MgW₂O₆ [Pmn2₁]
functional: r²SCAN+U+rVV10
bulk elastic modulus: 146 GPa

Li₂HfO₃ [Cmmm]
functional: DFT-r2SCAN
mass per unit volume: 6.30 g/cc
E_hull (compound itself excluded from the hull): -20 meV/atom
E_coh per atom: 6.01 eV/atom
lab value: Li2HfO3 (Cc): density 6.54 g/cm³ (directly measured, not X-ray density)

(H₃O)₄AgHfF₁₂ [P-1]
functional: r²SCAN+rVV10
formation enthalpy: -1.75 eV/atom

Mn₄Ta₂O₉ [P-3c1], (0001) slab
functional: r²SCAN+U
VBM depth below vacuum: 4.37 eV

TaCo₂Al₅ [I4/mmm]
functional: the RPA on formation and cohesion (on r²SCAN's orbitals)
RPA cohesive energy: 4.50 eV/atom

Al₅O₃N₃ [Pmm2]
functional: DFT-r2SCAN
bulk elastic modulus: 134 GPa

Ho2PSe [Pmmn]
functional: DFT-r2SCAN
mean atomic volume: 22.8 Å3/atom

double perovskite Ba₂LuTaO₆
functional: DFT-HSE06
calculated direct gap E_g^dir: 5.07 eV
calculated E_g (with SOC): 4.99 eV
mass per unit volume: 8.19 g/cc
E_hull (compound itself excluded from the hull): -75 meV/atom

Mg₅Ta₃N₈ [R-3m]
functional: r²SCAN+rVV10
formation enthalpy: -1.36 eV/atom

ScCuGe [P-62m], (21-31) slab
functional: DFT-r2SCAN
surface energy σ: 1.60 J/m2

Y2Ru2O7 [Fd-3m], (110) surface
functional: RPBE
RPBE adsorption energy of OOH: 3.29 eV

Sc₄HfCo₅ [P4/mmm]
functional: DFT-r2SCAN
rigidity modulus: 70 GPa
Young modulus: 173 GPa

ZrBe₂ [P6/mmm], (11-22) slab
functional: r²SCAN+rVV10
work function Φ: 3.84 eV

Ba₅Pd₃ [C2/m], (13-1) slab
functional: DFT-r2SCAN
surface energy σ: 0.38 J/m2

ε-Cu₃Sn [Pmmn]
functional: r²SCAN+rVV10
mass per unit volume: 9.29 g/cc
E_hull (compound itself excluded from the hull): 19 meV/atom
E_coh per atom: 3.95 eV/atom
DOS(E_F): 0.24 per eV per atom
lab value: density 8.9 g/cm³ (orthorhombic Cu3Ti type)

CuZnAuSiSe₂S₂ [P2₁], (100) slab
functional: DFT-r2SCAN
remark: on (100), next to Au
r2SCAN H₂(g) dissociative chemisorption barrier: 0.538 eV
E_ads(dissociated H₂, adjacent fragments, r2SCAN): 0.23 eV
r2SCAN transition-state energy for H₂ dissociation: 0.54 eV

Gd3YO6 [R-3]
functional: DFT-r2SCAN
mass per unit volume: 7.00 g/cc
E_hull (compound itself excluded from the hull): 15 meV/atom
E_coh per atom: 7.07 eV/atom

Hg₃Te₂Se [Imm2]
functional: r²SCAN+rVV10
mean atomic volume: 32.7 Å3/atom

ScNbSb [I4/mmm]
functional: DFT-r2SCAN
bulk elastic modulus: 111 GPa

ordered Mg₀.₂Zn₀.₈O [Cmc2₁], (010) slab
functional: DFT-r2SCAN
surface energy σ: 1.18 J/m2

NbSi₁₅B₈P₈ [C2], (021) slab
functional: DFT-r2SCAN
remark: may be polar
surface energy σ: 1.57 J/m2

Pt₃Cd [Pm-3m]
functional: DFT-r2SCAN
rigidity modulus: 54 GPa
Young modulus: 150 GPa

BaYF₅ [C2/c]
functional: DD-r²SCANH with spin-orbit coupling
calculated electronic band gap: 12.52 eV

Tl₃SbS₃ [R3m]
functional: DFT-r2SCAN
formation enthalpy: -0.43 eV/atom